First-principles data

[r2SCAN+D3(BJ)] NaLi5Br2I4 in Cmmm (remark: doubtful: it includes the strain energy of another functional's geometry): energy of mixing ΔE_mix (reference states: Na3BrI2 and Li3BrI2, both in space group I4/mmm) = 2.866 meV atom⁻¹